Calculated properties

| Formula | Space group | Method | Remark | Mean Fermi velocity [10⁵ m/s] |
|---|---|---|---|---|
| Au2AgAl | P4/mmm | DFT-LDA | doubtful | 9.737 |
| AgZn₂Ga | P4/mmm | DFT (PBEsol) | doubtful | 10.28 |